We ran DFT (PBE) on body-centered tetragonal indium and found that its electronic density of states near the Fermi level (within about 0.4 eV) is 0.439 states/eV per atom.